According to r2SCAN + SOC, Hg₃SeS₂ (Cc) (remark: The undoped crystal's own electrons and holes change the coefficient by 10 μV/K or more up to 10¹⁹ per cm³ at 300 K, up to 10²⁰ at 600 K and up to 10²⁰ at 900 K, and the second set's often at heavier doping and lower temperature too. Those values, of which some even have their sign reversed, hang on the overlap, and on giving electrons and holes the same relaxation time. r2SCAN can close a real gap) has an undoped Seebeck coefficient at 300 K in the density-of-states scattering model of -51 uV/K, an undoped Seebeck coefficient at 600 K in the density-of-states scattering model of -42 uV/K and an undoped Seebeck coefficient at 900 K in the density-of-states scattering model of -38 uV/K. According to r2SCAN+rVV10, MgHgCd2Se4 (I-42m) (at 300 K) has a phonon frequency below which 50% of the heat is carried of 20 cm-1 and a phonon frequency below which 90% of the heat is carried of 79 cm-1. At the r2SCAN + SOC level, holes in CH4LiO3P (P21/c) (remark: The holes are so heavy that they may hop rather than move in bands, which the calculation assumes) shows a Seebeck coefficient α for a doping density of 1e+18/cm³ at 300 K of 732 uV/K, a Seebeck coefficient α for a doping density of 1e+19/cm³ at 300 K of 533 uV/K, a Seebeck coefficient α for a doping density of 1e+20/cm³ at 300 K of 334 uV/K and a Seebeck coefficient α for a doping density of 1e+21/cm³ at 300 K of 135 uV/K. According to r²SCAN, SrCaNF (R3m) has a highest LO frequency of the IR-active modes of 519 cm-1.